amorphous SiO2 with 4.1 OH per nm², reaction O-H* + Co(iPr-amd)2 → O-Co(iPr-amd)* + HiPr-amd (Co(iPr-amd)2 = bis(N,N'-diisopropylacetamidinato)cobalt) at a full inhibitor layer of (dimethylamino)trimethylsilane (bound by SiMe3(NMe2) + H* → SiC3H9* + C2H7N; 2.8 per nm²), 1.45 nm² cell; r²SCAN+rVV10 (remark: not checked against measurements; a higher saddle may lie on the way; from a constrained structure, not a true saddle; one patch of a glass that a learned potential made; the slab has a lower form; the true top may be higher); transition-state energy (relative to the separated reactants): 1.68 eV; activation barrier (from the adsorbed state): 2.48 eV; shift of the transition-state energy by the inhibitor (inhibited less uninhibited surface, each at its best site): 2.68 eV